compound; space group; system; functional; remark; result
Cu6MgAl; P-6m2; on the lattice of Cu6ZnAl; r2SCAN; -; "average nearest-neighbor distance 2.533 angstrom; ⟨d_NN⟩ (Mg site, 12-fold coordination) 2.581 angstrom"
FeO4; I-42m; at 6 GPa; HSE06+D3; doubtful: two programs disagree under rVV10; "average nearest-neighbor distance 1.568 angstrom; ⟨d_NN⟩ (Fe site, 4-fold coordination) 1.568 angstrom"
Cu2S3; Fdd2; on the lattice of Ag2S3; r2SCAN; -; "average nearest-neighbor distance 2.161 angstrom; ⟨d_NN⟩ (Cu site, 3-fold coordination) 2.320 angstrom"
CaB2TiO6; R-3c; on the lattice of CaB2HfO6; HSE06; -; "average nearest-neighbor distance 1.557 angstrom; ⟨d_NN⟩ (Ti site, 6-fold coordination) 1.981 angstrom"
Pd3In2; I4/mmm; on the lattice of Pd3Al2; r2SCAN; -; "average nearest-neighbor distance 2.617 angstrom; ⟨d_NN⟩ (In site, 8-fold coordination) 2.642 angstrom"
Fe5Al4Si; P4/mmm; +3% biaxial strain in the (110) plane, other dimensions held; PBEsol; -; "average nearest-neighbor distance 2.452 angstrom; minimum distance from Fe to its nearest neighbors 2.382 angstrom; maximum first-shell bond length around iron 3.011 angstrom"
Rb2SeCl4IBr; I4mm; +2.25% shear strain between [100] and [001]; r2SCAN; doubtful: two programs disagree under PBEsol; average nearest-neighbor distance 2.748 angstrom
KNa2Au3P2; R-3m; +1.5% shear strain between [1-100] and [0001]; HSE06; -; "average nearest-neighbor distance 2.670 angstrom; minimum distance from K to its nearest neighbors 3.545 angstrom; maximum first-shell bond length around potassium 3.733 angstrom"